| Crystal | Symmetry | Case | Functional | Result | observed |
|---|---|---|---|---|---|
| orthorhombic ZnS | Imm2 | +0.75% biaxial strain in the (110) plane | DFT (PBEsol) | lattice constant a 3.763 Å; lattice constant b 3.818 Å; lattice constant c 5.399 Å | - |
| trigonal In3PAs2 | P3m1 | S dopant on a P site, 1 of 4 replaced | DFT (PBEsol) | lattice constant a 4.281 Å; lattice constant c 10.43 Å; mean distance from the doped site to its 4 nearest neighbours 2.656 Å; change in volume per atom 1.266 % | - |
| rhombohedral SnNiSb2 | R3m | - | DFT-LDA | lattice constant a 4.173 Å; lattice constant c 21.44 Å | - |
| monoclinic Mo2Ta2S7Te | Cm | - | PBE+D3(BJ) | lattice constant a 25.30 Å; lattice constant b 3.217 Å; lattice constant c 5.679 Å; β of the conventional cell 102.3 ° | - |
| monoclinic Pt2GeSi | P2_1/m | - | DFT (PBEsol) | lattice constant a 5.656 Å; lattice constant b 3.643 Å; lattice constant c 6.041 Å; β of the conventional cell 90.28 ° | - |
| rhombohedral GaInSe2 | R3m | Pb dopant on an In site, 1 of 7 replaced | PBE+D3(BJ) | lattice constant a 3.915 Å; lattice constant c 24.43 Å; mean distance from the doped site to its 4 nearest neighbours 2.800 Å; change in volume per atom 1.413 % | - |
| tetragonal ZrHfN2 | I4_1/amd | - | DFT (PBEsol) | lattice constant a 4.526 Å; lattice constant c 9.047 Å; density 10.67 g/cm³; mean distance to the nearest neighbour 2.237 Å; shortest distance between two atoms 2.229 Å | - |
| C15 Ir2Sr | - | - | r2SCAN meta-GGA | lattice constant a 7.711 Å | a = 7.7 Å (C15) |
| trigonal VMg2Br6 | P-31m | Zn dopant on a Mg site, 1 of 6 replaced | DFT (PBEsol) | lattice constant a 6.529 Å; lattice constant c 5.920 Å; mean distance from the doped site to its 6 nearest neighbours 2.619 Å; change in volume per atom -0.718 % | - |
| NbWS4 | P-6m2 | Cl substituting for S (next to 3 W), under +3% of biaxial strain in the (0001) plane, 25% Cl | PBE+D3(BJ) | lattice constant a 3.324 Å; lattice constant c 11.93 Å; mean distance from the doped site to its 3 nearest neighbours 2.574 Å; change in volume per atom -0.012 % | - |
| WMo2Si6 | C222 | - | DFT (PBE) | lattice constant a 4.617 Å; lattice constant b 7.990 Å; lattice constant c 6.620 Å; density 7.401 g/cm³; mean distance to the nearest neighbour 2.569 Å; shortest distance between two atoms 2.559 Å | - |
| GaAl4P5 | Cm | Si substituting for P (site 3 of 5), 1 in 15 | DFT (PBEsol) | lattice constant a 6.701 Å; lattice constant b 3.870 Å; lattice constant c 16.01 Å; mean distance from the doped site to its 4 nearest neighbours 2.408 Å; change in volume per atom 0.791 % | - |